r2SCAN+rVV10 run on rhombohedral KGeCl3 (R-3, No. 148) finished: highest Γ-point phonon frequency without LO–TO splitting = 305 cm^-1, Raman scattering efficiency of the strongest peak above 50 cm⁻¹ = 180.2 10⁻⁹ per cm and steradian, total Raman dS/dΩ (non-LO modes with ω > 50 cm⁻¹) = 871.1 10⁻⁹ per cm and steradian, area of the strongest Raman peak normalized to the total area above 50 cm⁻¹ (LO phonons omitted) = 21 %